We ran PET-OMat-S (machine-learned potential) on PdCoMn2Sb2 (R3m) and found that its volume is 18 Å3/atom.
When WZrN2 (R-3m) is calculated with PBE+rVV10L, the volume is 11 Å3/atom.
When NiCoMo2 (Pmmm) is calculated with GGA-PBE, the volume is 13 Å3/atom.
When MgSrS2 (R-3m) (-1% uniaxial strain along [11-20]) is calculated with GGA-PBE, the volume is 22 Å3/atom.